Simulation summary

C3H7MnNO6 (Pna21)
functional: DFT-HSE06
computed band gap: 4.92 eV

Co3F11Li4O (P1)
functional: r²SCAN+U
computed band gap: 1.94 eV